DFT results

[transition-state theory on r2SCAN+rVV10] single N adatom on the Cu(111) surface (remark: this method missed its lab check on barriers): rate per path of hopping in the easiest direction (25 °C) = 3.3e+08 s⁻¹, rate per path of hopping in the easiest direction (100 °C) = 2.6e+09 s⁻¹, rate per path of hopping in the easiest direction (250 °C) = 2.9e+10 s⁻¹, rate per path of hopping in the easiest direction (400 °C) = 1.1e+11 s⁻¹
[transition-state theory on rev-vdW-DF2 with r2SCAN+rVV10's prefactor] single tungsten adatom on the chlorine-terminated (111) surface of silicon (one chlorine atom per top-layer atom) (remark: the same calculation in r2SCAN+rVV10 missed its lab check on barriers; assumes that the spin changes freely along the path): rate per path of hopping in the easiest direction (25 °C) = 2e-21 s⁻¹, rate per path of hopping in the easiest direction (100 °C) = 1e-14 s⁻¹, rate per path of hopping in the easiest direction (250 °C) = 4.7e-07 s⁻¹, rate per path of hopping in the easiest direction (400 °C) = 0.0082 s⁻¹
[transition-state theory on RPBE with r2SCAN+rVV10's prefactor] individual Mo ad-atom on Mo(110) whose topmost layer has one in four atoms replaced by Ir (remark: not checked against measurements; the added element's arrangement is assumed): rate per path of hopping in the easiest direction (25 °C) = 2.1e-05 s⁻¹, rate per path of hopping in the easiest direction (100 °C) = 0.059 s⁻¹, rate per path of hopping in the easiest direction (250 °C) = 510 s⁻¹, rate per path of hopping in the easiest direction (400 °C) = 78000 s⁻¹
[transition-state theory on PBEsol with r2SCAN+rVV10's prefactor] single Mo adatom on Ta(110) with Pb in a quarter of its top layer (remark: not checked against measurements; the adatom is metastable, as it's lower once it enters or rearranges the surface; the added element's arrangement is assumed): rate per path of hopping in the easiest direction (25 °C) = 7.3e-12 s⁻¹, rate per path of hopping in the easiest direction (100 °C) = 4.2e-07 s⁻¹, rate per path of hopping in the easiest direction (250 °C) = 0.11 s⁻¹, rate per path of hopping in the easiest direction (400 °C) = 110 s⁻¹
[transition-state theory on RPBE with r2SCAN+rVV10's prefactor] lone Cu adatom on W(110) with Cu substituting for one in four surface-layer atoms (remark: not checked against measurements; the added element's arrangement is assumed): rate per path of hopping in the easiest direction (25 °C) = 940000 s⁻¹, rate per path of hopping in the easiest direction (100 °C) = 1.8e+07 s⁻¹, rate per path of hopping in the easiest direction (250 °C) = 5.5e+08 s⁻¹, rate per path of hopping in the easiest direction (400 °C) = 3.6e+09 s⁻¹
[transition-state theory on RPBE with r2SCAN+rVV10's prefactor] single Ru adatom on a pseudomorphic two-layer Pd film on Ru(0001) (remark: not checked against measurements; the added element's arrangement is assumed; only a scale, as the barrier is under 3 kT): rate per path of hopping in the easiest direction (25 °C) = 1.2e+11 s⁻¹, rate per path of hopping in the easiest direction (100 °C) = 2.2e+11 s⁻¹, rate per path of hopping in the easiest direction (250 °C) = 4.3e+11 s⁻¹, rate per path of hopping in the easiest direction (400 °C) = 6.2e+11 s⁻¹
[transition-state theory on PBEsol] a single Rh adatom on two layers of pseudomorphic Cu on Rh(111) (remark: not checked against measurements; the added element's arrangement is assumed; the prefactor is assumed, and may be tenfold off): rate per path of hopping in the easiest direction (25 °C) = 8.3e+10 s⁻¹, rate per path of hopping in the easiest direction (100 °C) = 2.5e+11 s⁻¹
[transition-state theory on r2SCAN+rVV10] single F adatom on the Ir(111) surface (remark: this method missed its lab check on barriers): rate per path of hopping in the easiest direction (25 °C) = 1.3e+08 s⁻¹, rate per path of hopping in the easiest direction (100 °C) = 9.9e+08 s⁻¹, rate per path of hopping in the easiest direction (250 °C) = 1e+10 s⁻¹, rate per path of hopping in the easiest direction (400 °C) = 3.9e+10 s⁻¹